Simulation summary

- tetragonal GaSc2N3 (space group I4/mmm): PET-OMAD-S (machine-learned potential) energy of formation -1.41 eV per atom
- orthorhombic TiWO4 (space group Imm2): revPBE calculated band gap 0.00 eV